DFT results

When the O-Si pair (ON–SiB) in h-BN (at the measured lattice, charge +1, spin 1/2, about Cs symmetry, nucleus: B with 3 N at 1.44 to 1.46 Å, 3.13 Å from the atom with the most spin) is calculated with hybrid DFT (HSE06) (remark: in a test radical the isotropic part was over 25% off the all-electron value), the principal ¹¹B hyperfine value (smallest in size) is 1.21 MHz, the principal ¹¹B hyperfine value (middle in size) is -1.53 MHz, the principal ¹¹B hyperfine value (largest in size) is -2.36 MHz and the core-polarization part of the isotropic ¹¹B hyperfine coupling is 0.54 MHz.
We ran hybrid DFT (HSE06) on the B-Mn pair (BGa–MnGa) in GaN (charge -1, spin 5/2, about C1 symmetry, nucleus: B with 4 N at 1.58 to 1.70 Å, part of the defect, 3.13 Å from the atom with the most spin) (remark: in a test radical the isotropic part was over 25% off the all-electron value) and found that its principal ¹¹B hyperfine value (smallest in size) is 1.00 MHz, its principal ¹¹B hyperfine value (middle in size) is 1.12 MHz, its principal ¹¹B hyperfine value (largest in size) is 3.48 MHz and its core-polarization part of the isotropic ¹¹B hyperfine coupling is -0.06 MHz.